{"compound": "α-cristobalite SiO2(101) with 4.9 single silanols per nm²", "system": "N atom (in C7H11NZr; bonded to 2 C and Zr; accepting an H bond from O) of the adsorbed product of the step O-Zr(C5H5)(NMe2)2* + H → O-Zr(C5H5)(NMe2)* + HNMe2 (earlier: ZrCp(NMe2)3 binds at O-H and loses NMe2 as HNMe2), coverage 0.61 per nm²", "method": "HSE06 ΔSCF on r²SCAN+rVV10 geometries", "remark": "not checked against measurements; the product may have lower forms", "nitrogen 1s binding energy minus that of nitrogen bonded to 2 carbon atoms and one zirconium atom in gaseous ZrCp(NMe2)3 [eV]": 0.00}
{"compound": "β-Si3N4(0001) slab terminated by 6.0 NH2 and 6.0 NH per square nanometer of surface", "system": "N atom (in F5H5HfN3W; bonded to 2 H and Hf) of the adsorbed product of the step Hf-N-H* + WF6 → Hf-N-WF5* + HF (earlier: HfCl4 binds at N-H and loses Cl as HCl, then NH3 replaces the grafted group's Cl with NH2, releasing HCl (three times)), coverage 0.67 per nm²", "method": "HSE06 ΔSCF on r²SCAN+rVV10 geometries", "remark": "not checked against measurements; the product may have lower forms", "E_B(N 1s) − E_B(N 1s of N bonded to 3 H in gas-phase NH3) [eV]": -4.46}